First-principles data

| Formula | Space group | System | Method | Remark | Result |
|---|---|---|---|---|---|
| GeIr(010) surface | Pnma, #62 | - | r2SCAN meta-GGA | - | surface energy 1.7 J m-2 |
| GeN4Nb3 | P-3m1, #164 | - | r2SCAN meta-GGA | - | G-modulus 106 GPa; E-modulus 276 GPa |
| Ba3O5Ru | P4/mmm, #123 | - | r2SCAN meta-GGA | the magnetic order is undecided | net spin moment 0.2 μB/atom |
| As6Sn5 | R3m, #160 | no spin | r2SCAN meta-GGA | - | V/N 26 Å³ per atom |